First-principles data

rhombohedral MgMnC2O6 (R-3, rhombohedral) / HSE06 / calculated widest gap near the Fermi level: 5.545 eV / calculated gap between filled and empty levels: 5.545 eV / largest spin moment on one atom: 4.510 μB
orthorhombic CaCu2GaGe (Imm2, orthorhombic) / HSE03 / calculated band gap: 0.00 eV
CaMgAgGa (F-43m) / optPBE-vdW / density of states within about 0.4 eV of the Fermi level: 0.450 states/eV per atom
monoclinic Na2TiNi2S4 (C2/m, monoclinic) / PBEsol+DMFT / largest lasting moment of a d shell in the paramagnet: 0.236 μB / largest instantaneous moment of a d shell: 1.503 μB / mass enhancement of the quasiparticles: 1.599
orthorhombic Ti3Ru(010) slab (Immm, orthorhombic), slab thickness = 13.3 Å / r2SCAN / density of states within about 0.2 eV of the Fermi level: 1.129 states/eV per atom
tetragonal Ir3NiSi2 (P-4m2, tetragonal), neutral antisite Ir on the Si sublattice (Ir_Si), 24-atom supercell, elemental reference states / MACE-MPA-0 (machine-learned potential) / defect formation energy: 3.60 eV
rhombohedral LaBiO3(0001) slab (R-3, rhombohedral), slab thickness = 9.9 Å / PBEsol / ionization energy: 2.19 eV
cubic Ti4Co7Ge6 (Im-3m, cubic), Nb atom occupying a Ti lattice site (Nb_Ti), substituted fraction x = 1/8 / HSE06 / substitution energy: 0.96 eV